gaseous AsO(OH)2, name: dihydroxooxoarsenic
functional: ωB97X-D3(BJ)
lowest Hirshfeld spin population on one hydroxo ligand: 0.09
highest Hirshfeld spin population on one hydroxo ligand: 0.11